Compound; Case; Method; Remark; Result
triclinic CaGe2O5; Li_Ca defect, in the growth environment that most promotes this defect; r2SCAN with HSE06 band edges; further charges may be stable; "formation energy E_f of the defect with charge +1 for a Fermi level at the top of the valence band 2.40 eV; formation energy E_f of the defect with charge 0 for a Fermi level at the top of the valence band 1.60 eV; formation energy E_f of the defect with charge -1 for a Fermi level at the top of the valence band 3.01 eV"
L21 Co2MnAl; neutral V_Al defect, μ_Al at the Al-rich limit; DFT-r2SCAN; ends as Co on Al's site beside a vacancy of Co; "unrelaxed defect formation energy 4.99 eV; change in total magnetic moment 6.2 Bohr magnetons"